- t-phase ZrO2 (P42/nmc) doped with 6.25% Al (cation-site basis) and 3.12% H (anion-site basis), zero stress, one Zr30Al2O62H2 special quasirandom structure (SQS): r²SCAN+rVV10 (remark: not checked against measurements) shortest edge of the pseudocubic cell 5.060 Å, middle edge of the pseudocubic cell 5.060 Å, longest edge of the pseudocubic cell 5.201 Å
- O-precovered Ru(0001) (0.25 ML, hcp sites, 2×2), C atom (bonded to 2 H, C and Zn; C-C 1.52 Å, C-Zn 1.95 Å) of intact adsorbed ZnEt2, coverage = 0.57/nm2: r²SCAN ΔSCF on r²SCAN+rVV10 geometries (remark: not checked against measurements; at best metastable, as a reacted form is lower) core-level C 1s binding-energy shift (relative to C bonded to 2 H, C and Zn in gaseous ZnEt2, after adding the adsorbate-free surface's work function) -1.06 eV, initial-state part of the C 1s shift (relative to C bonded to 2 H, C and Zn in gaseous ZnEt2, after adding the adsorbate-free surface's work function) 0.87 eV, final-state (screening) part of the C 1s shift (relative to C bonded to 2 H, C and Zn in gaseous ZnEt2, after adding the adsorbate-free surface's work function) -1.93 eV
- alpha-Al2O3 (R-3c), pair made of a zinc atom occupying an aluminum lattice site and a zinc atom occupying an aluminum lattice site, charge -1, spin 1/2, about C1 symmetry, nucleus: O with 3 Al at 1.82 to 1.92 Å and 1 Zn at 1.95 Å, 2.65 Å from the atom with the most spin: HSE06 (remark: HSE06, which gave the structure, may spread the hole too far) isotropic ¹⁷O hyperfine coupling a -3.94 MHz, axial ¹⁷O hyperfine coupling b (A∥ = a + 2b) -5.34 MHz, quadrupole coupling eQVzz/h of ¹⁷O 2.36 MHz, field-gradient asymmetry η 0.53, net spin on the atom (in its Voronoi cell) 0.028 electrons, net s spin on the atom (in its PAW sphere) 0.001 electrons
- PbZrO3 (Pbam), cobalt atom occupying a lead lattice site, 4-fold oxygen-coordinated 4g site, mean bond distance 2.50 Å: r²SCAN with HSE06 band edges (remark: this method missed its lab check) lowest stable charge -3 e
- (01-12) surface of InF3, ligand transfer F* + BBr3 → Br* + BFBr2, which hands Br to a top In atom (originally bonded to 6 F), 1.17 nm² supercell: ωB97M-V//r²SCAN+rVV10 (remark: not checked against measurements) adsorption energy before reaction (negative if bound) -1.55 eV, reaction energy (from the separated reactants to the separated products) -1.21 eV, reaction energy (from the separated reactants to the adsorbed products, before desorption) -1.31 eV
- NbB2 (P6/mmm), vacancy-mediated migration of aluminum, occupying the Nb lattice site, associated with a missing Nb atom: r²SCAN Bader charge of Al (at the transition state) 2.24 e, magnetic moment of Al (at the transition state) 0 μB, relaxation volume (at the transition state) 1.1 Å³, shortest Al-B distance (at the transition state) 2.22 Å, shortest Al-Nb distance (at the transition state) 2.48 Å
- the intermediate in the aqueous oxidation of the Si-Ge bond of SiH(GeH3)2-GeH3 (a cluster model of SiGe) by ClO⁻, 3 further explicit waters, etchant at 1 mol/L, multistep oxidation; at this point: adduct: B3LYP-D4/C-PCM Si-Ge distance (bond to the leaving group) 2.413 Å, Si-O distance (new bond) 1.972 Å, angle between the new bond and the bond to the leaving group 84 degrees
- beta-Ga2O3 (C2/m), Pd on Ga's site, charge -1, spin 1, on the Ga site with 6 O at a mean 2.00 Å, about Cs symmetry, nucleus: Pd with 6 O at 2.12 to 2.24 Å, part of the defect and with the most spin: HSE06 (remark: transition-metal guests' couplings missed their lab check; the orbital term is left out, and may be large) isotropic ¹⁰⁵Pd hyperfine coupling a 102 MHz, axial ¹⁰⁵Pd hyperfine coupling b (A∥ = a + 2b) 3.41 MHz